Simulation summary

crystal & symmetry & method & remark & formation energy from the elements [eV/atom] & observed \\
\hline
Mg5Hg3 & Cmmm & HSE06 & doubtful: it includes the strain energy of another functional's geometry & -0.22 & Mg5Hg3 (P63/mcm): formation enthalpy = -217 kJ/mol (298 K, Knudsen effusion mass spectrometry) \\